Simulation summary

[DFT-PBEsol] orthorhombic CoB2 (Pmmn, #59): computed band-gap energy = 0.00 eV
[HSE12] tetragonal Pd5SiP (P4/mmm, #123): computed band-gap energy = 0.00 eV
[BEEF-vdW] trigonal GeGaSbSe (P3m1, #156) (remark: without LO-TO splitting): maximum zone-center phonon frequency (no LO-TO splitting) = 276 cm-1
[PBEsol+D3(BJ)] cubic ordered Sr0.25Ca0.75O (Pm-3m, #221), +3% (001) biaxial strain: static dielectric constant κ = 29.4